First-principles data

We ran DFT (PBEsol) on KSrP (space group F-43m) and found that its bulk modulus is 30 GPa.
When indium phosphate (space group F-43m) is calculated with hybrid DFT (HSE06), the lowest optical phonon at the zone centre (negative if imaginary) is -114.8 cm⁻¹.
When C5Si3 (space group Pm) is calculated with DFT (PBEsol), the formation energy is 0.13 eV per atom.
When Au2POF5 (space group Imm2) (lattice fixed to that of Ag2POF5) is calculated with SevenNet-0 (machine-learned potential) (remark: without LO-TO splitting), the highest zone-center phonon is 786 cm⁻¹.
When Mn3Si (space group Fm-3m) is calculated with PBEsol+SOC (remark: doubtful), the magnetic moment is 0.27 μB per atom.
When Zn3CdSe4 (space group P-43m) is calculated with SCAN+rVV10 (remark: doubtful: it includes the strain energy of another functional's geometry), the formation energy is -0.72 eV per atom.
We ran hybrid DFT (HSE06) on Ti8CuRuRh2 (space group I4/mmm) and found that its formation energy is -0.56 eV per atom.
When SrIr3Ga2 (space group P6/mmm) is calculated with AM05, the formation energy is -0.43 eV per atom.
When Ga3Al2N2Sb3 (space group I-4m2) is calculated with mBEEF, the density of states within about 0.2 eV of the Fermi level is 0.299 states/eV per atom.
When MnHg3Se4 (space group P-42m) is calculated with hybrid DFT (HSE06), the magnetic moment is 0.00 μB per atom.
When In2GaTeSe2 (space group P3m1) (+1.6% [11-20] uniaxial strain) is calculated with HSE06+D3(BJ), the calculated smallest direct gap is 0.710 eV.
We ran DFT (PBEsol) on In2AlBi3 (space group Cm) and found that its volume is 27.9 Å³ per atom.
When CuHg2AlSe4 (space group I-42m) is calculated with DFT (r2SCAN), the density is 6.623 g/cm³, the mean distance to the nearest neighbour is 2.483 Å, the lattice constant a is 5.828 Å, the lattice constant c is 11.92 Å and the mean distance from the Hg site to its 4 nearest neighbours is 2.670 Å.
When RuPtP (space group F-43m) is calculated with DFT (PBEsol), the lowest optical phonon at the zone centre (negative if imaginary) is 217.3 cm⁻¹, the electron-phonon coupling constant λ is 0.223 and the electrons' mean free path at 300 K is 19.97 nm.
When Ba2N2F (space group C2/c) ((001) biaxial strain, ε = +2%) is calculated with DFT (r2SCAN), the longest distance from N to its first shell of neighbours is 1.285 Å and the strain normal to the (001) plane is -1.234 %.
We ran r2SCAN+D3(BJ) on 4Ha-tantalum diselenide ((0001) biaxial strain, ε = -3%) (remark: without LO-TO splitting) and found that its highest zone-center phonon is 286 cm⁻¹.
We ran rSCAN on Au3In4 (space group R-3m) and found that its density of states within about 0.2 eV of the Fermi level is 0.348 states/eV per atom.
We ran DFT (PBEsol) on Ta3TiV2Cu2 (space group Pmm2) and found that its magnetic moment is 0.10 μB per atom.
We ran DFT (r2SCAN) on Cu2CdSiS2Te2 (space group C2) (+2% [001] uniaxial strain) and found that its lowest optical phonon at the zone centre (negative if imaginary) is 51.82 cm⁻¹.
We ran r2SCAN+D3(BJ)-ATM on ordered In0.5Ga0.5BN2 (space group Amm2) (+1.2% [010] uniaxial strain) and found that its energy relative to the unstrained cell is 1.299 meV/atom and its uniaxial stress, positive in tension is 3.694 GPa.
When DyNi2O6 (space group P-31m) is calculated with HISS, the magnetic moment is 0.67 μB per atom.
When Cd2Be3S3Se2 (space group Imm2) is calculated with DFT (PBEsol), the bulk modulus is 74 GPa.
When SrHfPtAs2 (space group I-4m2) is calculated with HISS, the volume is 22.8 Å³ per atom.
We ran MACE-MPA-0 (machine-learned potential) on MnFeCoSi (space group F-43m) and found that its shear modulus (Hill average) is 112.6 GPa, its Young's modulus (Hill average) is 280.6 GPa, its elastic constant C11 is 274.3 GPa, its elastic constant C12 is 138.4 GPa, its elastic constant C44 is 158.1 GPa and its Poisson's ratio (Hill average) is 0.245.